DFT results

Crystal	Symmetry	Theory	net magnetic moment μ [Bohr magnetons per atom]
CeYAs2	R-3m	r²SCAN+rVV10	0.2